AlCuHf [#71] was studied in HSE06 (remark: doubtful: it includes the strain energy of another functional's geometry), where its energy of formation equals -0.31 eV/atom.

Within HISS+SOC, Al2Cd3Si2Sr2Zn [#5] is found to have a computed band gap of 0.00 eV.

Within HSEsol, AgGaHg2Te4 [#121] (+1.2% biaxial strain in the (001) plane) is found to have a computed smallest direct gap of 0.537 eV, an energy relative to the unstrained cell of 1.342 meV/atom and a mean in-plane stress, positive in tension of 0.563 GPa.

Within LAK, AgHfZr2 [#65] is found to have a density of states within about 0.4 eV of the Fermi level of 0.802 states/eV per atom.